Crystal, Symmetry, System, Method, Remark, Result, experiment
Pd5Ni4, "Immm, no. 71", "spin-polarized, FM", PBEsol, -, mean atomic volume 13 A^3/atom, -
ScTiNO2, "Imma, no. 74", -, MACE-MPA-0 (machine-learned potential), -, mean atomic volume 11 A^3/atom, -
NiAu2CuSn4, "C2/m, no. 12", -, HISS, -, theoretical band gap 0.0 eV, -
Zn3Bi2, "P-3m1, no. 164", -, WC, -, DOS within ~0.2 eV of EF 0.368 states/eV per atom, -
ZrPt8, I4/mmm, -, r2SCAN, -, E_form -0.5 eV atom⁻¹, -
RbInBiH, P3m1, -, MS2, doubtful: the gap is so narrow that the bands may be crossed or inverted, theoretical band gap 0.1 eV, -
Li6UO6, R-3m, +3% uniaxial strain along [1-100], r2SCAN, without LO-TO splitting, highest Γ-point phonon frequency 713 cm^-1, -
CrN2, P-6m2, -, SCAN, -, mean atomic volume 8 A^3/atom, -
Bi2GeO5, "Cmc21, no. 36", -, r2SCAN, -, theoretical band gap 2.9 eV, "Bi2GeO5 (orthorhombic, Cmc21): optical gap = 3.35 eV (powder, nanostructure, from absorption edge near 370 nm, nanosheet microflowers, UV-vis diffuse reflectance)"
In3Ga4PAs6, "R3m, no. 160", -, r2SCAN, -, E_form -0.4 eV atom⁻¹, -
Hf2Pd3Au4, C2/m, +1.6% uniaxial strain along [010], r2SCAN, -, mean atomic volume 17 A^3/atom, -
vanadium pentasulfide, "P21/m, no. 11", -0.5% uniaxial deformation along [010], r²SCAN+D3(BJ), -, mean atomic volume 20 A^3/atom, -
NbLi7, "Fm-3m, no. 225", -, PET-OMat-S (machine-learned potential), doubtful: the cell is unstable against strain in DFT, bulk elastic modulus 23 GPa, -
Ba3CdO4, Amm2, on the lattice of Ba3PbO4, Hartree-Fock, -, strong-absorption onset (α = 10 μm⁻¹) 9.809 eV; optical reflectance for 589 nm light 5.757 %; index of refraction n for 589 nm light 1.631; extinction coefficient k at 589 nm 0.000; index of refraction n for 193 nm light 1.720; extinction coefficient k at 193 nm 0.000, -
ordered Sn0.2Ge0.2Si0.6, "C2/m, no. 12", -, PBEsol, -, mean atomic volume 23 A^3/atom, -
Co3AsO8, "R-3m, no. 166", 20 GPa, r2SCAN, -, relative volume change -12.78 %, -
ZrAuF6, "Fm-3m, no. 225", -, LDA, -, DOS within ~0.2 eV of EF 0.736 states/eV per atom, -
Pd5Co2Sn, "I4/mmm, no. 139", -, r2SCAN, -, single-crystal elastic constant C13 138.7 GPa; single-crystal elastic constant C33 218.4 GPa; single-crystal elastic constant C44 66.28 GPa; largest local spin magnetic moment μ_spin 2.219 Bohr magnetons; Poisson's ratio (Hill) 0.351; longitudinal wave velocity of the polycrystalline aggregate 4.719 km s⁻¹, -
cubic RbCdF3, Pm-3m, -, PBEsol, -, mean atomic volume 17 A^3/atom, -
CaLa2SiO6, "R-3, no. 148", -, PBEsol, -, mh* (harmonic average over directions) 1.439 m_e; VRH shear modulus G 55.98 GPa; Hill-averaged Young's modulus 149.8 GPa; single-crystal elastic constant C11 251.9 GPa; single-crystal elastic constant C12 106.5 GPa, -
C4H11NO2Se, "Pmn21, no. 31", -, GW (G₀W₀@HSE06), -, theoretical minimum direct energy gap 7.710 eV, -
manganese diboride, "Pmmn, no. 59", -, r2SCAN, -, magnetic moment 0.3 μ_B/atom, "MnB2 (AlB2 type, P6/mmm): saturation moment per atom = 0.0833 μB (bulk magnetic measurements)"
SrIn2SnO6, R-3, +1% biaxial strain in the (0001) plane, PBEsol, -, strain energy 2.480 meV per atom; direction-averaged in-plane stress σip (positive for tension) 2.741 GPa, -
Na2BaSrB2O6, "Cm, no. 8", (100) in-plane biaxial strain of -1%, PBEsol, -, theoretical band gap 3.8 eV, -
CoNi2Ag3Sn6, Pm, on the lattice of CoNi2Ag3Al6, HSE06, -, theoretical band gap 0.0 eV, -
Ta4Ti5, "I4/mmm, no. 139", -, WC, doubtful: it includes the strain energy of another functional's geometry, E_form 0.1 eV atom⁻¹, -
titanium monoselenide, "P63/mmc, no. 194", -, v2-sregTM, -, DOS within ~0.2 eV of EF 0.538 states/eV per atom, -
Y3Sc3RhPbSi, P-6, -1.2% biaxial strain in the (0001) plane, PBEsol, -, strain energy 2.385 meV per atom; direction-averaged in-plane stress σip (positive for tension) -1.261 GPa, -
Na2SnBrI3, "I4mm, no. 107", -, HSE06, -, mean atomic volume 44 A^3/atom, -
Pt2Al3, P-3m1, -, PBEsol+SOC, -, DOS within ~0.2 eV of EF 0.178 states/eV per atom, -
Mg3HfTi2Pt6, Cmmm, -, optB86b-vdW, -, DOS within ~0.4 eV of EF 0.550 states/eV per atom; spin polarization near EF 5.56 %; largest local spin magnetic moment μ_spin 0.529 Bohr magnetons, -
Ni2Pd4Cu3In3, "P3m1, no. 156", 6 GPa, PET-OMat-S (machine-learned potential), -, mean atomic volume 14 A^3/atom, -